Calculated properties

Within DD-r2SCAN, a Ta dopant on a Hf site neighboring a Hf vacancy defect in ordered Hf<sub>0.5</sub>Zr<sub>0.5</sub>O<sub>2</sub> (Pc, monoclinic) (ordered phase of the alloy, minimum-energy defect configuration at each q) (remark: not checked against measurements) is found to have a lowest principal value of the force dipole tensor at defect charge q = -3, Fermi level at the top of the valence band (positive when it dilates the crystal) of 1.0 eV, an intermediate principal value of the force dipole tensor (elastic dipole, positive for dilation of the crystal) in the -3 charge state, E<sub>F</sub> at the valence band top of 8.5 eV and a maximum eigenvalue of the elastic dipole tensor P<sub>ij</sub> for q = -3 and E<sub>F</sub> = E<sub>VBM</sub> (positive = expansive) of 10.8 eV. A N dopant on an O site neighboring an Y dopant on a Hf site in monoclinic HfO<sub>2</sub> (P2<sub>1</sub>/c, monoclinic) (most stable geometry for each charge state) was studied in DD-r2SCAN (remark: not checked against measurements), where its lowest principal value of the force dipole tensor at defect charge q = +4, Fermi level at the top of the valence band (positive when it dilates the crystal) equals 11.9 eV, its intermediate principal value of the force dipole tensor (elastic dipole, positive for dilation of the crystal) in the +4 charge state, E<sub>F</sub> at the valence band top equals 27.8 eV and its maximum eigenvalue of the elastic dipole tensor P<sub>ij</sub> for q = +4 and E<sub>F</sub> = E<sub>VBM</sub> (positive = expansive) equals 29.8 eV. Ti on Si's site next to interstitial O in 4H-SiC (P63mc) (in its lowest form at each charge) was studied in r²SCAN (remark: not checked against measurements), where its lowest principal value of the force dipole tensor at defect charge q = -2, Fermi level at the top of the valence band (positive when it dilates the crystal) equals 18.3 eV, its intermediate principal value of the force dipole tensor (elastic dipole, positive for dilation of the crystal) in the -2 charge state, E<sub>F</sub> at the valence band top equals 19.5 eV and its maximum eigenvalue of the elastic dipole tensor P<sub>ij</sub> for q = -2 and E<sub>F</sub> = E<sub>VBM</sub> (positive = expansive) equals 26.0 eV. Li on Ga's site next to interstitial Be in wurtzite GaN (P63mc) (in its lowest form at each charge) was studied in HSE06 (remark: not checked against measurements), where its lowest principal value of the force dipole tensor at defect charge q = +1, Fermi level at the top of the valence band (positive when it dilates the crystal) equals -1.1 eV, its intermediate principal value of the force dipole tensor (elastic dipole, positive for dilation of the crystal) in the +1 charge state, E<sub>F</sub> at the valence band top equals 1.0 eV and its maximum eigenvalue of the elastic dipole tensor P<sub>ij</sub> for q = +1 and E<sub>F</sub> = E<sub>VBM</sub> (positive = expansive) equals 9.0 eV. Within PBEsol, interstitial Ge in wurtzite BeO (P63mc) (in the lowest form on its migration path) (remark: a rival form or path lies close; not checked against measurements) is found to have a minimum principal component of the elastic dipole tensor for q = 0 (positive = expansive) of 26.8 eV, a middle principal value of the elastic dipole tensor P<sub>ij</sub> at q = 0 (positive = expands the crystal) of 35.4 eV and a largest eigenvalue of the defect force-dipole tensor at charge 0 (positive when the defect expands the lattice) of 38.6 eV. A Pt dopant on an In site in zincblende InP (F-43m, cubic) (most stable geometry for each charge state) was studied in HSE06 (remark: the spin is unsure), where its lowest principal value of the force dipole tensor at defect charge q = +1, Fermi level at the top of the valence band (positive when it dilates the crystal) equals -8.7 eV, its intermediate principal value of the force dipole tensor (elastic dipole, positive for dilation of the crystal) in the +1 charge state, E<sub>F</sub> at the valence band top equals -3.9 eV and its maximum eigenvalue of the elastic dipole tensor P<sub>ij</sub> for q = +1 and E<sub>F</sub> = E<sub>VBM</sub> (positive = expansive) equals -3.9 eV. An Au dopant on a Ge site in rutile GeO<sub>2</sub> (most stable geometry for each charge state) was studied in r²SCAN (remark: the supercell may bias an open shell's anisotropy; not checked against measurements), where its minimum principal component of the elastic dipole tensor for q = 0 (positive = expansive) equals 9.9 eV, its middle principal value of the elastic dipole tensor P<sub>ij</sub> at q = 0 (positive = expands the crystal) equals 16.1 eV and its largest eigenvalue of the defect force-dipole tensor at charge 0 (positive when the defect expands the lattice) equals 20.3 eV.